First-principles data

| Compound | System | Theory | Remark | Length of the breaking Ru-C bond in the transition state [Å] | Magnitude of the imaginary frequency at the transition state in the rigid-slab approximation [cm^-1] | q_Bader(ads) at the TS [e] | ZPE correction to the forward barrier [eV] |
|---|---|---|---|---|---|---|---|
| the reaction Ru(tmm)(CO)3* → Ru(CO)3* + tmm* on Al-terminated RuAl(100) precovered with 16.1 H per nm² | 1.61 nm² cell, tmm: trimethylenemethane | rev-vdW-DF2 | DFT didn't follow the whole path | 2.17 | 66 | -2.48 | -0.11 |